Calculated properties

Within PBE, FeCoMnNi (Pmmm, #47) is found to have a magnetic moment of 1.0 μB/atom. Measurements on FeCoMnNi (fcc, Fm-3m) find a saturation moment per atom of 0.19 μB (as-cast, not at 0 K).

Pd2FeNiO4 (C2/m, #12) was studied in PBE, where its magnetic moment equals 0.2 μB/atom.

An isolated sheet of VSeTe was studied in HSE06, where its magnetic moment equals 0.3 μB/atom.

AgNiCrF6 (C2/c, #15) was studied in r²SCAN, where its magnetic moment equals 0.0 μB/atom.